DFT results

crystal, space group, functional, result
ClHg2P, No. 160, SevenNet-l3i5 (machine-learned potential), C44 2.38 GPa
HfO4Sn, No. 115, PBEsol, volume 11.2 Å3/atom